Computed values

Rh2Ni3Al10 (P4/mmm), +3% biaxial strain in the (001) plane by revPBE -> density of states within about 0.4 eV of the Fermi level 0.408 states/eV per atom
InTe, nanosheet, on the lattice of InSe by HSE06@PBE -> calculated smallest direct gap 2.542 eV
CdCo2O3 (I-4m2) by MACE-MPA-0 (machine-learned potential) (remark: not the ground state; without LO-TO splitting) -> top optical phonon 467 cm-1
ThAl (Cmcm) by GGA-PBEsol -> energy of formation -0.3 eV/atom
Zr5TiN6 (Pmmm), -3% biaxial strain in the (001) plane, other dimensions held by r²SCAN -> density of states within about 0.4 eV of the Fermi level 0.320 states/eV per atom, energy relative to the unstrained cell 45.70 meV/atom, mean in-plane stress, positive in tension -22.18 GPa
diamond-cubic Ge (Fd-3m), at 1.5 GPa by LDA -> bulk modulus 80 GPa; vs experiment: Ge (Fd-3m) at ambient pressure: bulk modulus = 76.8 GPa
Ca2SSe (P-6m2) by PBE+D3(BJ) -> volume 29 Å³/atom
MoSeTe (P-6m2) by PBE+D3(BJ) -> lattice constant a 3.383 Å, lattice constant c 13.21 Å, density 7.672 g/cm³, mean distance to the nearest neighbour 2.625 Å, shortest distance from Te to its first shell of neighbours 2.699 Å, longest distance from Te to its first shell of neighbours 2.699 Å
ordered W0.5Mo0.5S2, nanosheet, +3% uniaxial strain in its plane, at right angles to a shortest lattice vector by Stillinger-Weber (force field) -> energy relative to the unstrained cell 8.363 meV/atom, uniaxial stress, positive in tension 3.124 N/m
CuCNTe (R3m) by PBEsol+U -> hole mass (harmonic mean over directions) 0.319 m_e
LiPdGaH6 (P-31c) by GGA-PBEsol -> density of states within about 0.4 eV of the Fermi level 0.129 states/eV per atom
Ca2MgPbGe2 (P-4m2), P-4m2 order with 100% unlike pairs by GGA-PBEsol -> volume 27 Å³/atom
In6GaAlN8 (P3m1), -4.5% uniaxial strain along [0001] by PET-OMat-S (machine-learned potential) -> volume 14 Å³/atom
rutile MgF2, -1% biaxial strain in the (001) plane by GGA-PBEsol -> strain normal to the (001) plane 0.663 %
CuSe (P4/nmm) by rev-vdW-DF2 -> density of states within about 0.2 eV of the Fermi level 0.698 states/eV per atom, mean Fermi velocity 4.438 10⁵ m/s, Drude plasma energy (mean over directions) 4.860 eV, Drude plasma energy (in the basal plane) 4.994 eV, Drude plasma energy (along c) 4.582 eV, resistivity times mean free path, ρλ (mean over directions) 10.63 10⁻¹⁶ Ω m²
K2BiSbO6 (R3) by GGA-PBEsol -> volume 17 Å³/atom